Calculated properties

* orthorhombic Sr3GeO (Pnma, #62), (1 0 0) face, 7.1 Å thick: DFT (r2SCAN) ionization potential 2.03 eV